First-principles data

PBEsol predicts that Co3NiSi8 [No. 221] has a formation energy of -0.58 eV per atom.

MACE-MPA-0 (machine-learned potential) gives TiPdSi2 [Pmn21] a formation energy of -0.52 eV per atom.

SevenNet-l3i5 (machine-learned potential) predicts that Ba2ScBiO6 [No. 123] has a formation energy of -2.37 eV per atom.

LDA gives Cd5ZnS3Se3 [No. 156] a formation energy of -0.62 eV per atom.

r²SCAN gives Ca2AlNbO6 [No. 123] (remark: doubtful: it includes the strain energy of another functional's geometry) a formation energy of -3.16 eV per atom.

WC gives Pb2ZnSe3 [No. 156] (remark: doubtful: it includes the strain energy of another functional's geometry) a formation energy of -0.39 eV per atom.

PBE+D3(BJ) gives ordered WSe1.25Te0.75 [No. 8] a formation energy of -0.36 eV per atom.

LDA predicts that Ni3Au5 [P4mm] (remark: doubtful: it includes the strain energy of another functional's geometry) has a formation energy of 0.11 eV per atom.